Q: What does r2SCAN with HSE06 band edges give for cubic Li2PtH6 (lithium hexahydridoplatinate(IV)) (Fm-3m)?
A: The n type limit below conduction band is -0.27 eV.